First-principles data

Compound & System & Functional & Remark & Result \\
\hline
amorphous Ga-Zn-O with Ga:Zn = 1:2 & O atom (neighbours Ga at 1.83 Å (which has 4 O), Ga at 1.99 Å (5 O), Zn at 2.05 Å (4 O), Zn at 2.43 Å (5 O)), defect-free quenched configuration #6 & DFT (r2SCAN) & not checked against measurements; a learned potential made the glass & initial-state contribution to the O 1s binding energy shift from the average over O atoms in the defect-free film -0.14 eV \\
amorphous Ga2O3 & Ga atom (bonded to 5 O at 1.86 to 2.19 Å), defect-free, quenched sample 6 & r2SCAN with semicore states & such values missed their lab check; a learned potential made the glass & gallium-71 quadrupolar coupling C_Q 9.2 MHz \\
a-Ta$_{2}$O$_{5}$ surface, OH coverage 4.7 nm⁻² & etch step *Ta + *OH + HCl(g) → *Ta-Cl + H2O(g) (HCl turning OH into H2O), surface area of 1.27 nm² per cell & r2SCAN+rVV10 & not checked against measurements; a barrierless path may exist; a higher saddle may lie on the way; one patch of a glass that a learned potential made; the saddle covers only a later part of the step; the surface is metastable, as it has a lower form & activation barrier from the start of the path 0.34 eV; transition-state energy relative to the separated reactants -0.53 eV \\
pristine Ir(111) slab & band of the antisymmetric Si-F stretch of F bonded to Si (the higher in wavenumber of 2 such; one mode per cell) at the reacting site before the step F* + SiF3* → SiF4 (earlier: SiF4 dissociates at its bond to F), in-plane cell area of 1.0 nm² & DFT-PBEsol & such values missed their lab check in r2SCAN+rVV10 & harmonic vibrational frequency 909 cm-1 \\